At the r²SCAN level, an O atom (bonded to 1 In and 3 Zn; 3.82 Å from the defect) at interstitial H (charge -1; as H on metal; nearest metals Ga at 1.8 Å, Zn at 1.8 Å, Zn at 2.0 Å, Ga at 2.7 Å and In at 3.5 Å) in amorphous phase of InGaZnO4 (270 K/ps quench) (remark: not checked against measurements; a learned potential made the glass; usually not the lowest form at this charge; without the cell's charged background, about 0.2 eV higher per unit of positive charge; with the core hole its sign may differ) shows an initial-state O 1s core-level binding energy shift relative to the O average in the defect-free film of -0.37 eV and an initial-state O 1s core-level binding energy shift relative to the same atom in the defect-free structure of -0.08 eV.

According to r²SCAN, an O atom (bonded to 3 In; 2.98 Å from the defect) at an O vacancy (charge +2; the missing O was bonded to 1 In and 2 Ga; nearest metals Ga at 2.1 Å, In at 2.4 Å, Ga at 2.6 Å, In at 3.3 Å and In at 3.3 Å) in a-InGaO (In:Ga = 2:1) (remark: not checked against measurements; a learned potential made the glass; without the cell's charged background, about 0.2 eV higher per unit of positive charge; with the core hole its sign may differ) has an initial-state O 1s core-level binding energy shift relative to the O average in the defect-free film of 0.01 eV and an initial-state O 1s core-level binding energy shift relative to the same atom in the defect-free structure of 0.16 eV.